amorphous oxide of Ga and Zn in the atomic ratio 1:2, O atom (of a hydroxyl; neighbours Zn at 1.87 Å (which has 4 O), Zn at 1.93 Å (4 O); H at 0.972 Å; 0.97 Å from the defect) at interstitial H (charge +1; as a hydroxyl; nearest metals Zn at 2.4 Å, Zn at 2.5 Å, Ga at 2.6 Å, Zn at 2.7 Å and Ga at 3.4 Å), broadening width 1 eV, energies corrected to reproduce the experimental peak in ZnO
functional: r²SCAN with half a core hole
remark: such values missed their lab check; a learned potential made the glass; includes a lasting rearrangement of the glass
O K-edge onset energy (σ = 0.25 Mb): 533.93 eV
absorption-weighted mean photon energy ⟨E⟩ at the O K edge from 528 to 548 eV: 540.40 eV
energy of the sole O K-edge XANES peak: 539.8 eV

amorphous oxide of In and Zn in the atomic ratio 1:5, O atom (of a hydroxyl; neighbours Zn at 1.99 Å (which has 4 O), Zn at 2.00 Å (4 O), Zn at 2.08 Å (4 O); H at 0.977 Å; 0.98 Å from the defect) at interstitial H (charge +1; as a hydroxyl; nearest metals Zn at 2.5 Å, Zn at 2.5 Å, Zn at 2.5 Å, Zn at 2.6 Å and Zn at 2.7 Å), broadening width 1 eV, energies corrected to reproduce the experimental peak in ZnO
functional: LAK with a full core hole on r²SCAN geometries
remark: such values missed their lab check; a learned potential made the glass
O K-edge onset energy (σ = 0.25 Mb): 533.80 eV
absorption-weighted mean photon energy ⟨E⟩ at the O K edge from 528 to 548 eV: 539.52 eV
O K-edge XANES peak energy (peak 1 of 3): 536.9 eV
O K-edge absorption peak energy (2nd of 3 peaks): 539.1 eV
energy of the 3rd of 3 peaks in the O K-edge XAS spectrum: 544.1 eV

amorphous In-Ga-Zn-O (In:Ga:Zn = 2:1:1), O atom (neighbours Zn at 1.89 Å (which has 3 O), Zn at 1.99 Å (4 O), In at 2.16 Å (4 O), In at 2.28 Å (6 O); 2.69 Å from the defect) at an O vacancy (charge 0; the missing O was bonded to 2 In and 2 Zn; nearest metals Zn at 1.6 Å, In at 1.9 Å, In at 2.2 Å, Zn at 2.4 Å and In at 3.5 Å), broadening width 1 eV, energies corrected to reproduce the experimental peak in ZnO
functional: r²SCAN with a full core hole
remark: such values missed their lab check; a learned potential made the glass
O K-edge onset energy (σ = 0.25 Mb): 531.53 eV
absorption-weighted mean photon energy ⟨E⟩ at the O K edge from 528 to 548 eV: 538.22 eV
O K-edge XANES peak energy (peak 1 of 2): 534.7 eV
O K-edge absorption peak energy (2nd of 2 peaks): 538.8 eV

amorphous In-Ga-Zn-O (In:Ga:Zn = 10:1:1), O atom (neighbours In at 2.00 Å (which has 5 O), In at 2.09 Å (5 O), In at 2.12 Å (6 O)), pristine, quenched model 7, 1 eV broadening, energies calibrated against the measured ZnO peak
functional: LAK with a full core hole on r²SCAN geometries
remark: such values missed their lab check; a learned potential made the glass
O K-edge onset energy (σ = 0.25 Mb): 531.25 eV
absorption-weighted mean photon energy ⟨E⟩ at the O K edge from 528 to 548 eV: 538.55 eV
O K-edge XANES peak energy (peak 1 of 4): 533.0 eV
O K-edge absorption peak energy (2nd of 4 peaks): 536.4 eV
energy of the 3rd of 4 peaks in the O K-edge XAS spectrum: 542.2 eV
E_peak (O K-edge XAS, peak 4 of 4): 544.3 eV

amorphous In-Ga-Zn-O (In:Ga:Zn = 3:2:1), O atom (neighbours Ga at 1.81 Å (which has 4 O), In at 2.11 Å (5 O), In at 2.16 Å (6 O)), pristine, quenched model 3, 1 eV broadening, energies calibrated against the measured ZnO peak
functional: LAK with a full core hole on r²SCAN geometries
remark: such values missed their lab check; a learned potential made the glass
O K-edge onset energy (σ = 0.25 Mb): 531.95 eV
absorption-weighted mean photon energy ⟨E⟩ at the O K edge from 528 to 548 eV: 538.32 eV
O K-edge XANES peak energy (peak 1 of 3): 534.0 eV
O K-edge absorption peak energy (2nd of 3 peaks): 537.5 eV
energy of the 3rd of 3 peaks in the O K-edge XAS spectrum: 539.4 eV

amorphous In-Ga oxide (In:Ga = 1:2), O atom (of a hydroxyl; neighbours Ga at 1.90 Å (which has 4 O), Ga at 1.94 Å (4 O); H at 0.979 Å; 0.98 Å from the defect) at interstitial H (charge +1; as a hydroxyl; nearest metals Ga at 2.4 Å, Ga at 2.4 Å, Ga at 3.0 Å, Ga at 3.1 Å and In at 3.4 Å), 1 eV broadening, energy scale calibrated to ZnO's measured peak
functional: r²SCAN with a full core hole
remark: such values missed their lab check; a learned potential made the glass
O K-edge onset energy (σ = 0.25 Mb): 534.59 eV
absorption-weighted mean photon energy ⟨E⟩ at the O K edge from 528 to 548 eV: 539.42 eV
O K-edge XANES peak energy (peak 1 of 2): 537.0 eV
O K-edge absorption peak energy (2nd of 2 peaks): 543.9 eV

amorphous In-Ga-Zn oxide (In:Ga:Zn = 1:4:1), O atom (neighbours Ga at 1.82 Å (which has 4 O), Ga at 1.87 Å (4 O), Ga at 1.99 Å (5 O)), defect-free, quenched sample 1, 1 eV broadening, energy scale calibrated to ZnO's measured peak
functional: LAK with a full core hole on r²SCAN geometries
remark: such values missed their lab check; a learned potential made the glass
O K-edge onset energy (σ = 0.25 Mb): 532.76 eV
absorption-weighted mean photon energy ⟨E⟩ at the O K edge from 528 to 548 eV: 538.92 eV
O K-edge XANES peak energy (peak 1 of 2): 535.1 eV
O K-edge absorption peak energy (2nd of 2 peaks): 539.8 eV

amorphous In-Ga-Zn-O (In:Ga:Zn = 1:1:2), mean spectrum of 64 random O atoms, pristine, broadened by 1 eV, energies aligned to the experimental peak of ZnO
functional: r²SCAN with a full core hole
remark: such values missed their lab check; a learned potential made the glass
O K-edge onset energy (σ = 0.25 Mb): 531.99 eV
absorption-weighted mean photon energy ⟨E⟩ at the O K edge from 528 to 548 eV: 538.56 eV
energy of the sole O K-edge XANES peak: 534.5 eV